compound, symmetry, system, method, work of adhesion to GaN(10−10) by r2SCAN [J/m²], wetting ratio with GaN(10−10) by r2SCAN
tetragonal Sc2MgGa2, P4/mbm, "partner: GaN(10-10), face: (2 1 1)", DFT (r2SCAN), 2.40, 0.90